First-principles data

compound; space group; case; method; remark; result
lutetium pyrosilicate; C2/m, #12; O_i; r²SCAN with HSE06 band edges; further charges may be stable; transition level ε(+2/+1) measured from the VBM 0.42 eV
Ba2OSe; Pmn2_1, #31; O_i; r²SCAN+rVV10 with HSE06 band edges; further charges may be stable; "transition level ε(-1/-2) measured from the VBM 1.48 eV; transition level ε(-1/-2) measured down from the CBM 1.42 eV"